| crystal | space group | theory | result |
|---|---|---|---|
| GeInMoS8Y | I-4m2, tetragonal | GGA-PBEsol | crystallographic density D_x 3.644 g/cc; average nearest-neighbor distance 2.292 Å; unit cell dimension a 8.658 Å; unit-cell edge length c 7.646 Å; mean bond length at the Y site for 8-fold coordination 2.743 Å; mean bond length at the In site for 8-fold coordination 2.856 Å |
| B16LaLu2Y | Pm, monoclinic | GGA-PBEsol | crystallographic density D_x 6.213 g/cc; average nearest-neighbor distance 1.891 Å; unit cell dimension a 7.075 Å; unit-cell parameter b 4.007 Å; unit-cell edge length c 7.078 Å; β angle of the conventional unit cell 90.73 deg |
| AlN3ScY | C2/c, monoclinic | GGA-PBE | crystallographic density D_x 4.772 g/cc; average nearest-neighbor distance 2.145 Å; unit cell dimension a 5.633 Å; unit-cell parameter b 9.550 Å; unit-cell edge length c 5.616 Å; β angle of the conventional unit cell 110.9 deg |
| TaV3O8 | C2/m | GGA-PBE | crystallographic density D_x 6.030 g/cc; average nearest-neighbor distance 1.964 Å; unit cell dimension a 9.304 Å; unit-cell parameter b 5.863 Å; unit-cell edge length c 4.662 Å; β angle of the conventional unit cell 90.34 deg |
| GaNPSc | I-4m2, tetragonal | GGA-PBE | crystallographic density D_x 4.449 g/cc; average nearest-neighbor distance 2.178 Å; unit cell dimension a 4.963 Å; unit-cell edge length c 9.677 Å; mean bond length at the N site for 6-fold coordination 2.360 Å; mean bond length at the P site for 6-fold coordination 2.594 Å |
| EuO6SrTi2 | Fm-3m, cubic | GGA-PBEsol | crystallographic density D_x 6.098 g/cc; average nearest-neighbor distance 2.104 Å; unit cell dimension a 7.774 Å; mean bond length at the Sr site for 12-fold coordination 2.748 Å; mean bond length at the Eu site for 12-fold coordination 2.748 Å |
| Al3As4In | P-43m, cubic | GGA-PBEsol | crystallographic density D_x 4.265 g/cc; average nearest-neighbor distance 2.486 Å; unit cell dimension a 5.778 Å; mean bond length at the In site for 4-fold coordination 2.604 Å; mean bond length at the Al site for 4-fold coordination 2.470 Å |
| LiSSbSe | Pm, monoclinic | GGA-PBE | crystallographic density D_x 4.205 g/cc; average nearest-neighbor distance 2.560 Å; unit cell dimension a 5.750 Å; unit-cell parameter b 5.643 Å; unit-cell edge length c 5.841 Å; β angle of the conventional unit cell 92.59 deg |